HfSTe, Br substitutional on S (Br_S) in a sheet, 25% Br-doped / DFT (PBEsol) / average DOS within approximately ±0.4 eV of the Fermi level 0.333 states/eV per atom
cubic perovskite RbCaH₃, Ag substitutional on Ca (Ag_Ca), sublattice concentration 1/8 / DFT-LDA / net μ_spin per cell 1 μ_B / highest spin magnetic moment among all atomic sites 0.224 μ_B
NiTi [Pnma] / DFT-LDA / average DOS within approximately ±0.2 eV of the Fermi level 1.022 states/eV per atom
MnNiSTe [R3m, rhombohedral], neutral Mn on the Te site (Mn_Te), 28-atom supercell, elemental reference states / r²SCAN+rVV10 (remark: doubtful) / formation energy 1.48 eV
BaPtAs₂O₈ [P3̄, trigonal], Mo substitutional on As (Mo_As), sublattice concentration 1/6 / DFT (PBEsol) / net μ_spin per cell 1 μ_B / highest spin magnetic moment among all atomic sites 0.232 μ_B
W3MoSe6Te2 [Pmm2] / r²SCAN+D3(BJ) / a-axis length 3.359 angstrom / unit cell dimension b 13.41 angstrom / c 5.811 angstrom
VCrB₂ [Amm2, orthorhombic] / optB88-vdW / average DOS within approximately ±0.4 eV of the Fermi level 0.547 states/eV per atom
InS [Pnnm, orthorhombic], Rh substitutional on S (Rh_S), sublattice concentration 1/16 / r2SCAN meta-GGA / substitution energy E_sub 3.02 eV
HfTiTe4 [Imma], In substituting for Hf, 1 in 4 / r2SCAN meta-GGA / a-axis length 7.876 angstrom / unit cell dimension b 8.204 angstrom / c 11.41 angstrom / average bond length at the dopant site (6 nearest neighbors) 2.971 angstrom / volumetric strain based on volume per atom 1.332 %
TaRh₂Al [P4/mmm, tetragonal] / HSE03 / average DOS within approximately ±0.2 eV of the Fermi level 0.433 states/eV per atom / average Fermi velocity 6.840 10⁵ m/s
ordered Ta₃W₀.₅Mo₀.₅ [I4/mmm, tetragonal], neutral missing Mo atom (v_Mo), calculated in a cell of 32 atoms / r2SCAN meta-GGA / avg. 1NN radial relaxation around the defect (+ outward, − inward) -0.015 angstrom / maximum atomic displacement in the host lattice 0.033 angstrom
YAlSn₂ [P4/mmm, tetragonal], neutral H interstitial (Hᵢ), 32-atom supercell, elemental reference states / r²SCAN+D3(BJ)-ATM (remark: doubtful) / formation energy 0.80 eV
TiTa₄W₅ [P4/mmm, tetragonal] / EAM (force field) / cell volume per atom 16.8 Å³ per atom
GdY₂Ag₃In₃ [Amm2, orthorhombic] / PET-OMat-S (machine-learned potential) / Hill-averaged shear modulus GH 27.26 GPa / Young's modulus (Voigt–Reuss–Hill average) 72.05 GPa / ω_max(Γ) of the simulation cell 145.6 1/cm / GdAgIn–YAgIn mixing energy (P6̄2m endmembers as reference) 5.497 meV per atom / ν_VRH 0.322 / aggregate compressional wave velocity VP 3.652 km/s
La₂Pd₃AuSb₄ [C222, orthorhombic], Pb substitutional on Sb (Pb_Sb) (site 2 of 3), sublattice concentration 1/12 / DFT (PBEsol) / average DOS within approximately ±0.4 eV of the Fermi level 0.386 states/eV per atom
ordered SiSe₀.₅S₀.₅ [P1, triclinic] / r²SCAN+rVV10 / orientationally averaged effective hole mass (harmonic average) 0.621 m_0 / SiSe–SiS mixing energy (Cmc21 endmembers as reference) 1.210 meV per atom